crystal, symmetry, method, remark, K/G, longitudinal sound velocity vL [km/s], vt [km/s], Debye sound velocity vD [km/s], Debye temp. [K], κ_min [W m⁻¹ K⁻¹]
nevskite (bismuth monoselenide), -, r2SCAN+rVV10, -, 1.93, 2.76, 1.53, 1.70, 163, 0.33
Fe1 Mn5 O24 P6, P1, r2SCAN+U, -, 3.10, 7.63, 3.62, 4.07, 530, 1.6
C1 Co1 Fe2 Sn1, Cmmm, r2SCAN, "metallic, and in good metals electrons carry most of the heat", 2.06, 5.79, 3.14, 3.51, 459, 1.3
Ba1 Sr1 Zn2, Pmc2₁, r2SCAN, "metallic, and in good metals electrons carry most of the heat", 2.89, 2.77, 1.35, 1.52, 140, 0.29
monoclinic copper difluoride, P2₁/c, r2SCAN, -, 2.78, 5.05, 2.49, 2.80, 369, 1.1
Eu1 Sn1, Cmcm, r2SCAN, "metallic, and in good metals electrons carry most of the heat", 1.62, 3.24, 1.88, 2.09, 196, 0.38
Au1 Cu4 Zn5, P4/mmm, r2SCAN, "metallic, and in good metals electrons carry most of the heat", 3.66, 4.33, 1.94, 2.18, 276, 0.82
Ba4 Cu1 Pt2 Zn1, P-6m2, r2SCAN+rVV10, "metallic, and in good metals electrons carry most of the heat", 3.27, 2.28, 1.06, 1.20, 107, 0.22
RbFe2Te3, Cmcm, r2SCAN+rVV10, -, 1.97, 2.54, 1.40, 1.56, 147, 0.30
MnRu3Al4, I4/mmm, r2SCAN, "metallic, and in good metals electrons carry most of the heat", 1.55, 6.93, 4.08, 4.53, 567, 1.5
LaCuMgFeO6, Pc, r2SCAN+U, -, 2.31, 5.94, 3.11, 3.48, 465, 1.4
Ti5AgGa3, P63/mcm, r2SCAN, "metallic, and in good metals electrons carry most of the heat", 1.82, 5.77, 3.25, 3.61, 426, 1.1
As7 Ni12 Y2, P-6, r2SCAN, "metallic, and in good metals electrons carry most of the heat", 2.97, 5.30, 2.55, 2.87, 359, 1.0
Ge1 Rh4 Zn3, P4/mmm, r2SCAN, "metallic, and in good metals electrons carry most of the heat", 2.26, 5.55, 2.92, 3.27, 411, 1.1
Ru4 Sc3 Ti1, R-3m, r2SCAN, "metallic, and in good metals electrons carry most of the heat", 2.41, 5.82, 3.01, 3.37, 400, 1.0
Ag1 Ca5 Ga2, I4/mcm, r2SCAN, "metallic, and in good metals electrons carry most of the heat", 3.01, 3.74, 1.80, 2.02, 195, 0.43
Ge1 K4 P4 S12, C2/c, r2SCAN+rVV10, -, 1.87, 3.45, 1.93, 2.15, 218, 0.47
Eu3 Ga1 O6, Cmc2₁, r2SCAN, -, 2.29, 5.37, 2.82, 3.15, 389, 1.0
Ag2Zn3Al3, R32, r2SCAN, "metallic, and in good metals electrons carry most of the heat", 1.80, 5.05, 2.85, 3.17, 376, 0.95
La3Au2Al7, R-3m, r2SCAN, "metallic, and in good metals electrons carry most of the heat", 1.64, 4.85, 2.81, 3.12, 337, 0.76
K1 Na1 O1, P4/nmm, r2SCAN, -, 2.23, 5.05, 2.68, 2.99, 352, 0.90
Pd1 Pt3 Sr4, Pmm2, r2SCAN, "metallic, and in good metals electrons carry most of the heat", 2.11, 3.22, 1.74, 1.94, 193, 0.42
In1 O9 Ta3, P2₁/m, r2SCAN, -, 2.09, 4.95, 2.68, 2.99, 388, 1.1
Te1 Y5, P4/mmm, r2SCAN, "metallic, and in good metals electrons carry most of the heat", 1.72, 4.07, 2.33, 2.59, 245, 0.49